Computed values

non-polar Pbcn phase of HfO2 with 12.5% of the cations replaced by Ti, in-plane lattice fixed to the polar phase's (111) plane at +2% biaxial strain, most stable orientation of this phase, one Hf28Ti4O64 special quasirandom structure
functional: r2SCAN+rVV10
mean Bader charge of Ti: 2.38 e
mean Bader charge of Hf: 2.74 e
mean Bader charge of O: -1.35 e